Calculated properties

| formula | symmetry | case | functional | result |
|---|---|---|---|---|
| PNO | I212121 | Si substituting for P, 1 in 12 | HSE06 | substitution energy 0.24 eV |
| Cd6S5Se | P1, No. 1 | substitutional tellurium impurity at the sulfur site (TeS) (site 5 of 5), substitution level 1/10 | PBEsol0 | calculated widest gap near the Fermi level 2.432 eV; calculated gap between filled and empty levels 2.432 eV |
| SrPbPt2F12 | R-3m | - | HSE06 | energy of mixing from PbPtF6 and SrPtF6 in the R-3m structure 0.013 meV/atom |
| Mg2V3O8 | C2/m, No. 12 | (100)-oriented surface, 9.8 Å thick film | PBEsol | largest spin moment on one atom 0.776 μB |